Simulation summary

In5Te3 in Cmcm, #63 by r2SCAN+rVV10 => computed E_gap 0.00 eV
TcI2Cl2 in Immm by HSE06 => computed E_gap 1.70 eV
ZrV2Ni4As4 in Pm, #6 by r²SCAN => computed E_gap 0.00 eV
C14H16MgN2O12 in P-1, #2 by HSE06 => computed E_gap 3.77 eV
K3Sr2PaS6 in C2/m, #12 by HSE06 => computed E_gap 3.45 eV
LaSbO4 (lanthanum orthoantimonate) in C2/c, #15 by r²SCAN => computed E_gap 3.11 eV
LiTl3Ce2S6 in C2/m, #12 by HSE06 => computed E_gap 1.51 eV
PbMg6O8 in Fm-3m, #225 by r²SCAN => computed E_gap 2.92 eV
RbLiWS4 in P2_1/m, #11 by HSE06 => computed E_gap 2.41 eV
Ba7Te5Se in Cmcm, #63 by HSE06 => computed E_gap 0.00 eV
TiCrB3 in Cmcm, #63 by r²SCAN => computed E_gap 0.00 eV
C6N2Se2S2Cl2 in P2_1/c, #14 by HSE06 => computed E_gap 1.08 eV
KCo2Se2 in I4/mmm, #139 by GW (G0W0@r2SCAN) => computed E_gap 0.59 eV
SiP2Se6 in R3, #146 by HSE06 => computed E_gap 1.78 eV
Na6TiI8 in R-3m, #166 by HSE06 => computed E_gap 2.79 eV
Nb3SBr6Cl in P3m1, #156 by HSE06 => computed E_gap 1.61 eV